DFT results

1. Fm-3m KCl(100) covered by Fm-3m YSb(100), fit 2: r²SCAN+rVV10 (remark: this method failed a lab check: work of separation) interface separation energy 0.260 J m⁻²
2. GeSn (9.375% Sn)/SiGe (75% Ge) heterojunction, coherently strained to (001)-oriented Ge: HSE06 + spin-orbit coupling conduction band offset ΔEc (positive if lower in Ge0.90625Sn0.09375) -0.0208 eV, valence band offset ΔEv (positive if lower in Si0.25Ge0.75) 0.349 eV, theoretical energy gap of Ge0.90625Sn0.09375 0.459 eV, theoretical energy gap of Si0.25Ge0.75 0.788 eV
3. AgMg(110) on VN(001) (rock salt structure): r²SCAN+rVV10 work of interfacial separation per unit area 1.42 J m⁻², work of adhesion (capped at twice the metal surface energy) 1.42 J m⁻², equilibrium contact angle 72.1 deg, metal–substrate distance 2.25 angstrom
4. amorphous Ti0.7Hf0.3O2 on 4H-SiC: r2SCAN meta-GGA (remark: a learned potential made the glass) mass density of the insulator 5.01 g/cm³, optical dielectric constant of the insulator 4.51
5. BiI3 on InSe: HSE06 with r²SCAN's spin-orbit shift theoretical energy gap of InSe 2.39 eV, theoretical energy gap of BiI3 2.16 eV
6. P4_2/mnm MgH2(101) with a Pmc2_1 AlInN2(110) [wurtzite (10-10)] overlayer: r²SCAN+rVV10 with HSE06 band edges valence band offset ΔEv (positive if lower in MgH2) 0.317 eV, conduction band offset ΔEc (positive if lower in MgH2) -2.05 eV
7. Sc6Fe2Pb in Immm: r2SCAN meta-GGA ρ_calc 5.11 g/cm³, E_hull (compound itself excluded from the hull) 47 meV atom⁻¹, cohesive energy per atom 4.22 eV/atom, density of states at the Fermi energy 0.69 per eV per atom
8. Pd2Si/CdSe(10-10) Schottky junction: r2SCAN meta-GGA interface energy 0.998 J m⁻²
9. P6_3mc ZnO(11-20) covered by I-42d CuAlS2(101): r²SCAN+rVV10 interface separation energy 1.26 J m⁻², smallest cross-interface atomic separation 1.76 angstrom, interfacial dipole energy 0.380 eV
10. P4_32_12 ZnP2(001) covered by Aea2 Si2CN4(100): r²SCAN+rVV10 interface separation energy 0.943 J m⁻², smallest cross-interface atomic separation 1.67 angstrom, interfacial dipole energy 0.952 eV
11. P2_1/c TaON(100) with an Ia-3 Lu2O3(100) overlayer: r²SCAN+rVV10 with HSE06 band edges valence band offset ΔEv (positive if lower in TaON) -0.158 eV, conduction band offset ΔEc (positive if lower in TaON) 2.48 eV
12. GaAsSb (6.25% Sb)/Ge heterojunction, coherently strained to (110)-oriented Ge: HSE06 + spin-orbit coupling (remark: this method failed a lab check: barrier for electrons) conduction band offset ΔEc (positive if lower in GaAs0.9375Sb0.0625) 0.0318 eV
13. CdBr2 on MoSe2: r²SCAN+rVV10 with HSE06 band edges (remark: this method failed a lab check: barrier for holes) valence band offset ΔEv (positive if lower in CdBr2) 2.29 eV
14. TeO2/MoTe2 bilayer: HSE06 with r²SCAN's spin-orbit shift theoretical energy gap of MoTe2 1.37 eV, theoretical energy gap of TeO2 3.67 eV
15. Fm-3m NbN(100) on Ia-3 In2O3(100): r²SCAN+rVV10 smallest cross-interface atomic separation 1.80 angstrom, interfacial dipole energy -2.61 eV
16. Pc Ag2ZnSiS4(010) with a Pmc2_1 AlInN2(110) [wurtzite (10-10)] overlayer: r²SCAN+rVV10 with HSE06 band edges valence band offset ΔEv (positive if lower in Ag2ZnSiS4) -0.428 eV, conduction band offset ΔEc (positive if lower in Ag2ZnSiS4) -0.894 eV
17. Cmcm Sr3Sn2O7(100) with a Fm-3m Au(100) overlayer: r²SCAN+rVV10 with HSE06 band edges (remark: this method failed a lab check: a barrier's change between two metals on one substrate) ΦBn 1.58 eV, ΦBp 2.55 eV
18. Cmcm TiSi2(010) on F-43m GaAs(100): r²SCAN+rVV10 with HSE06 band edges (remark: this method failed a lab check: a barrier's change between two metals on one substrate) ΦBn 0.982 eV, ΦBp 0.324 eV [lab value: TiSi2 on GaAs: Schottky barrier for electrons 0.76 eV (after RTA, ideality factor 1.09)]
19. AlP/Al0.9375Ga0.0625As0.375P0.625 heterojunction, coherently strained to (001)-oriented Al0.9375Ga0.0625As0.375P0.625: HSE06 + spin-orbit coupling conduction band offset ΔEc (positive if lower in AlP) 0.204 eV, valence band offset ΔEv (positive if lower in Al0.9375Ga0.0625As0.375P0.625) -0.227 eV, theoretical energy gap of AlP 2.11 eV, theoretical energy gap of Al0.9375Ga0.0625As0.375P0.625 2.08 eV
20. I-42d MgGeAs2(110) covered by I-42d CuInSe2(110): r²SCAN+rVV10 interface separation energy 1.33 J m⁻², smallest cross-interface atomic separation 2.35 angstrom, interfacial dipole energy 0.133 eV
21. ThTiGe3 in P63/mmc: r2SCAN meta-GGA theoretical band gap 0.00 eV
22. TaSi2/Si(110) Schottky junction: r²SCAN with HSE06 band edges ΦBn 0.492 eV, ΦBp 0.627 eV [lab value: TaSi2 on Si: Schottky barrier for electrons 0.59 eV, Schottky barrier for holes 0.52 eV (p-type)]
23. Pm-3m BaSnO3(110) covered by P-3m1 CaZn2As2(10-11): r²SCAN+rVV10 interface separation energy 0.903 J m⁻², smallest cross-interface atomic separation 1.96 angstrom, interfacial dipole energy -0.414 eV
24. interface between Ag(111) and corundum-structured In2O3(11−20): r²SCAN+rVV10 metal–substrate distance 1.99 angstrom